Formula & System & Theory & Remark & Result \\
\hline
polar Pca2₁ phase of HfO2 with 3.12 cat.% Mg and compensating vacancies on 1.56% of O sites & (111) layer strained biaxially by +3%, random alloy modelled by a single Hf31MgO63 SQS, no domain walls, long axis as 1 and polarization direction as 3, fluorite taken as the nonpolar reference & r2SCAN+rVV10 & not checked against measurements & e31 -3.04 C/m²; e32 -1.90 C/m²; e15 -0.46 C/m²; e24 0.72 C/m² \\
polar orthorhombic (Pca21) ZrO2 with Ti on 25% of the cation sites & no applied stress, random alloy modelled by one Zr24Ti8O64 SQS, single-domain, axis convention: 1 the longest axis, 3 parallel to P on the fluorite-referenced branch & LDA & not checked against measurements & e31 -2.77 C/m²; e32 -2.51 C/m²; e15 -0.57 C/m²; e24 1.04 C/m² \\
wurtzite Al0.67Sc0.33N with 8.33% Be on the cation sublattice and 8.33% O on the anion sublattice & cell and ions relaxed to zero stress, one Al28Sc16Be4N44O4 SQS cell, single ferroelectric domain & HSE06 & not checked against measurements & e31 -0.64 C/m²; e15 -0.20 C/m²; effective piezoelectric stress coefficient e31,f of a clamped film -2.13 C/m² \\
polar orthorhombic (Pca21) HfO2 with Si on 6.25% of the cation sites & (001) film at -3% biaxial strain, one quasi-random Hf30Si2O64 cell, single domain, axis 1 the long one and 3 along the polarization as counted from fluorite & PBEsol & not checked against measurements & e31 -0.70 C/m²; e32 -1.57 C/m²; e15 0.04 C/m²; e24 0.86 C/m² \\
polar orthorhombic (Pca21) ZrO2 with Gd on 12.5% of the cation sites, Ge on 6.25% of the cation sites and compensating vacancies on 3.12% of the O sites & stress-free, one quasi-random Zr26Gd4Ge2O62 cell, single domain, axis 1 the long one and 3 along the polarization as counted from fluorite & HSE06 & not checked against measurements; the polar phase is strongly distorted & e31 0.27 C/m²; e32 -0.67 C/m²; e15 0.05 C/m²; e24 0.73 C/m² \\
polar orthorhombic (Pca21) Hf0.5Zr0.5O2 with Be on 3.12% of the cation sites and compensating vacancies on 1.56% of the O sites & (001) film at -2% biaxial strain, one quasi-random Zr16Hf15BeO63 cell, single domain, axis 1 the long one and 3 along the polarization as counted from fluorite & PBEsol & not checked against measurements & e31 -0.80 C/m²; e32 -1.73 C/m²; e15 -0.06 C/m²; e24 0.84 C/m² \\
wurtzite Al0.75Sc0.25N with zirconium substituted on 6.25% of cation sites and a compensating cation-vacancy concentration of 2.08% of cation sites & (0001) film, equibiaxial strain +3%, one SQS realization (Al32Sc12Zr3N48), single polarization domain & PBEsol & not checked against measurements & e31 -0.72 C/m²; e15 -0.06 C/m²; effective piezoelectric stress coefficient e31,f of a clamped film -4.63 C/m² \\
polar Pca2₁ phase of ZrO2 with 6.25 cat.% Ga and compensating vacancies on 1.56% of O sites & (001) layer strained biaxially by -2%, random alloy modelled by a single Zr30Ga2O63 SQS, no domain walls, long axis as 1 and polarization direction as 3, fluorite taken as the nonpolar reference & PBEsol & not checked against measurements & e31 0.21 C/m²; e32 -1.89 C/m²; e15 0.08 C/m²; e24 1.13 C/m² \\
wurtzite Al0.75Sc0.25N with Be on 12.5% of the cation sites and compensating vacancies on 4.17% of the N sites & stress-free, one quasi-random Al30Sc12Be6N46 cell, single domain & PBEsol & not checked against measurements & e31 -0.62 C/m²; e15 -0.17 C/m²; effective piezoelectric stress coefficient e31,f of a clamped film -2.20 C/m² \\
Pca21-phase Hf0.5Zr0.5O2 doped with 6.25% Y and 3.12% Ge (cation-site basis) and containing 1.56% compensating O vacancies (O-site basis) & no applied stress, random alloy modelled by one Zr15Hf14Y2GeO63 SQS, single-domain, axis convention: 1 the longest axis, 3 parallel to P on the fluorite-referenced branch & PBEsol & not checked against measurements & e31 -1.38 C/m²; e32 -1.39 C/m²; e15 -0.16 C/m²; e24 0.63 C/m² \\
wurtzite AlN with Mg on 25% of the cation sites and Ta on 12.5% of the cation sites & (0001) film at +3% biaxial strain, one quasi-random Al30Mg12Ta6N48 cell, single domain & PBEsol & not checked against measurements & e31 -0.52 C/m²; e15 -0.09 C/m²; effective piezoelectric stress coefficient e31,f of a clamped film -4.82 C/m² \\
cation-codoped polar orthorhombic ZrO2 containing La (12.5% of cation sites) and Ta (12.5% of cation sites) & no applied stress, random alloy modelled by one Zr24La4Ta4O64 SQS, single-domain, axis convention: 1 the longest axis, 3 parallel to P on the fluorite-referenced branch & r2SCAN+rVV10 & not checked against measurements; the polar phase is strongly distorted & e31 -1.87 C/m²; e32 -1.95 C/m²; e15 -0.45 C/m²; e24 0.75 C/m² \\